{"compound": "amorphous SiO2 with 4.1 Si-CH3 groups/nm²", "system": "surface O atom (bonded to 2 Si, and to Al of the adsorbate; 2.3 Å below the adsorbate-free surface's top heavy atom) beside intact adsorbed AlMe2(OiPr), coverage 0.69 per nm²", "method": "r²SCAN ΔSCF on r²SCAN+rVV10 geometries", "remark": "its lab check passed, but had no case like this; one small patch, and a learned potential made the glass", "O 1s core-electron binding energy (CEBE) from the adsorbate-free substrate's vacuum level on a scale anchored to one measured line [eV]": 537.28, "O 1s BE shift from the substrate signal [eV]": -0.06, "initial-state component of the O 1s binding energy shift with respect to the substrate line [eV]": 0.11, "final-state contribution to the O 1s core-level shift relative to the substrate peak [eV]": -0.17}